Computed values

Zn2Al (space group C2/m) | r2SCAN | average DOS within approximately ±0.2 eV of the Fermi level 0.293 states/eV per atom
Hf$_4$CN (space group No. 119) | HSE06 | average DOS within approximately ±0.2 eV of the Fermi level 0.297 states/eV per atom
Mg$_2$GeSi (space group No. 38) | r2SCAN | average DOS within approximately ±0.2 eV of the Fermi level 0.311 states/eV per atom | intraband plasma frequency ω$_p$ (isotropic average) 5.614 eV | direction-averaged ρλ 14.20 10⁻¹⁶ Ω m²
SrGe2Bi (space group P4/mmm) | r2SCAN | average DOS within approximately ±0.2 eV of the Fermi level 0.584 states/eV per atom
TaNb$_3$B$_4$ (space group No. 8) | HISS | average DOS within approximately ±0.2 eV of the Fermi level 0.201 states/eV per atom
In$_2$GaTe$_2$Se (space group No. 164) | LDA (remark: doubtful) | average DOS within approximately ±0.2 eV of the Fermi level 0.383 states/eV per atom
SrCaAuAg (space group Amm2) | LDA | average DOS within approximately ±0.2 eV of the Fermi level 0.577 states/eV per atom | Fermi velocity averaged over the Fermi surface 4.858 10⁵ m/s
ZrMoSe$_2$Te$_2$ (space group No. 156) | rVV10 | average DOS within approximately ±0.2 eV of the Fermi level 0.411 states/eV per atom | G$_{VRH}$ 22.25 GPa | VRH Young's modulus 55.39 GPa | elastic tensor component C$_{11}$ 86.15 GPa | elastic tensor component C$_{12}$ 19.64 GPa | elastic tensor component C$_{13}$ 19.53 GPa
Sc$_2$FePd (space group No. 123) | WC | average DOS within approximately ±0.2 eV of the Fermi level 0.340 states/eV per atom | Fermi velocity averaged over the Fermi surface 4.621 10⁵ m/s
Co$_2$RhAl (space group No. 123) | LDA | average DOS within approximately ±0.2 eV of the Fermi level 1.775 states/eV per atom | Fermi velocity averaged over the Fermi surface 1.839 10⁵ m/s | electron spin polarization in an energy window around E$_F$ -48.12 % | maximum spin magnetic moment on a single atom 1.401 μB
SrMgSi$_4$ (space group No. 191) | MS1 | average DOS within approximately ±0.2 eV of the Fermi level 0.430 states/eV per atom
InGa2SbN4 (space group R3m) | AM05 | average DOS within approximately ±0.2 eV of the Fermi level 0.391 states/eV per atom